At the r2SCAN on r2SCAN+rVV10 geometries level, a surface Mo atom (bonded to O and 10 Mo, and to N of the adsorbate; 0.9 Å below the adsorbate-free surface's top heavy atom; one of 2 alike) beside intact adsorbed Hf(NMe2)4 on Mo(110), with half a layer of O in threefold hollows (2×1) (coverage 0.89 per nm²) (remark: partly dissociated, with a bond stretched by over 18%; at best metastable, as a reacted form is lower) shows a Bader charge of Mo (ground state) of 0.51 e and a Bader charge of Mo (with the core hole, counting its charge) of 0.08 e.